Computed values

Crystal & Case & Method & Remark & Mo–O distance in the transition state, breaking bond [Å] & Transition-state imaginary-mode wavenumber with immobile slab atoms, sign dropped [cm-1] & net adsorbate charge at the transition state from Bader analysis [e] & Zero-point vibrational energy correction to the forward reaction barrier [eV] \\
\hline
surface reaction MoO$_2$Cl$_2$_ad → MoOCl$_2$_ad + O_ad on Si-terminated MoSi$_2$(112) (tetragonal phase) in the presence of 5.6 coadsorbed I per nm² & 1.24 nm² surface supercell & rev-vdW-DF2 & the surface itself rearranges; the layer rearranges into a higher form than its reference, and a lower one may exist; the search may have missed a lower arrangement of the layer & 2.56 & 219 & -3.11 & -0.02 \\